r2SCAN meta-GGA predicts that Zr4Ni2S [C2/m] has an elastic tensor component C11 of 159 GPa, an elastic tensor component C12 of 108 GPa, an elastic tensor component C13 of 109 GPa, an elastic tensor component C22 of 219 GPa, an elastic tensor component C23 of 89.0 GPa and an elastic tensor component C33 of 206 GPa.

r2SCAN+rVV10 predicts that Tl4YAc3S8 [R-3m] has a mean atoms-in-molecules (AIM) basin volume for Tl of 31.9 Å³, a mean atoms-in-molecules (AIM) basin volume for Y of 15.3 Å³, a mean atoms-in-molecules (AIM) basin volume for Ac of 24.7 Å³ and a mean atoms-in-molecules (AIM) basin volume for S of 32.1 Å³.

r2SCAN meta-GGA gives K3Na2IrO6 [C2/m] an E_form of -1.4 eV atom⁻¹.

r2SCAN meta-GGA gives SrCa2Mg [P4mm] a modulus of elasticity in shear of 10.3 GPa, a Young's modulus of 26.3 GPa, a Poisson's ratio (μ) of 0.27, a crystal density of 1.98 g/cm³, a bulk modulus of 19.0 GPa and a Ranganathan–Ostoja-Starzewski anisotropy index of 2.9.

r2SCAN meta-GGA gives ZrNiAl3 [P2_1/m] a ⟨ε2^inter⟩ (800–2500 nm) of 29.

HSE06 hybrid DFT predicts that AgSbSBr2 [Cmcm] has a calculated energy band gap of 1.1 eV.

r2SCAN + spin-orbit coupling gives C12H19BO4 [P-1] a r2SCAN+SOC band gap of 3.71 eV.

r2SCAN+rVV10 predicts that Hf4AsTe5 [C2/m] has a bare Drude plasma energy of 2.38 eV, an unscreened plasma energy (minimum over polarisation directions) of 1.26 eV, an energy of the lowest plasmon mode of 18.15 eV, a solar absorptance of an opaque sample of 55 %, a VLT (10 nm film) of 34 % and a hyperbolic bandwidth of 0.31 eV.

HSE06 hybrid DFT gives Sr6Te3Se2S [C2/m] a calculated energy band gap of 2.5 eV.

r2SCAN meta-GGA predicts that Pt6InGe [P4/mmm] has a (ρλ)_max (worst transport axis) of 19.9 ×10⁻¹⁶ Ω m².

r2SCAN meta-GGA predicts that SrYGa2 [P4/mmm] has a bulk elastic modulus of 47 GPa.

r2SCAN+U shifted to the HSE06 gap predicts that CoCO3 [R-3c] has a direct absorption onset at α = 1 μm⁻¹ of 4.85 eV, a calculated onset–gap separation (E_onset − E_gap) of 0.44 eV, a direct absorption onset at α = 10 μm⁻¹ of 5.64 eV, an absorption coefficient at 589 nm from direct transitions of 0.00 per μm and a η_max of an ideal 0.5 μm thick solar cell (direct transitions only) of 0.0 %.